First-principles data

Q: What does r2SCAN meta-GGA give for a Ga atom (neighbours O at 1.81, 1.82, 1.88 and 1.90 Å; nearest metal Zn at 3.01 Å; 2.41 Å from the defect) at interstitial H (charge +1; as a hydroxyl; nearest metals Ga at 2.4 Å, Zn at 2.7 Å, Zn at 2.9 Å, Zn at 2.9 Å and Ga at 3.1 Å) in low-density a-InGaZnO4 model with ρ = 5.24 g·cm⁻³ (remark: not checked against measurements; a learned potential made the glass; without the cell's charged background, about 0.2 eV higher per unit of positive charge; with the core hole its sign may differ)?
A: The Ga 1s BE shift (initial state only) vs. mean Ga BE of the defect-free film is 0.13 eV and the Ga 1s binding energy shift in the initial-state approximation, relative to the same atom without the defect is 0.26 eV.

Q: What does transition-state theory on r²SCAN+rVV10 give for the reaction Si-O + H2S → Si-SH + H-O of one molecule with one Si-O bond in amorphous-phase SiO2 (attack at the Si of one SiO4 unit, 1.62 Å bond taken as typical, leaving O shared by 2 Si with a bridging angle of 128°) (remark: not checked against measurements; a learned potential made the glass; no tunnelling or back reaction)?
A: The lg A at 900 °C (prefactor A in s⁻¹, incl. ZPVE contribution) is 13.0.

Q: What does rev-vdW-DF2 give for the reaction Ru(CH3NC(CH3)NCH2)(Me-amd)* → Ru(Me-amd)* + CH3NC(CH3)NCH2* on Ru(0001) (Me-amd: N,N'-dimethylacetamidinate)?
A: The TS Ru···N distance (bond cleavage) is 2.66 angstrom, the magnitude of the imaginary vibrational wavenumber at the saddle point, slab kept rigid is 136 cm^-1, the q_ads(TS), net Bader charge is -0.44 e and the ZPE difference between transition state and initial state is -0.03 eV.

Q: What does DD-PBE0 on HSE06 geometries give for Mn_{Hf} in monoclinic hafnium dioxide (charge 0, spin 3/2, about C1 symmetry, nucleus: O with 1 Mn at 2.05 Å and 3 Hf at 2.16 to 2.27 Å, 2.05 Å from the atom with the most spin)?
A: The ¹⁷O isotropic hyperfine coupling constant is -0.26 MHz, the ¹⁷O dipolar hyperfine coupling T (A∥ = a_iso + 2T) is 1.96 MHz, the oxygen-17 quadrupole coupling constant (QCC) is -2.76 MHz and the integrated spin magnetization in the atom's Voronoi volume is -0.015 electrons.

Task: estimate the RPA@PBEsol//r²SCAN+rVV10 result for the reaction Cl(surface) + HF(g) → F(surface) + HCl(g) on Si(100)-(2×1), with one Cl on each dimer atom, after replacing 5.1 Cl per nm² by F (1.18 nm² cell) (remark: r2SCAN+rVV10 missed its lab check on metals).
Answer: cumulative average reaction energy up to this coverage, starting from zero -0.15 eV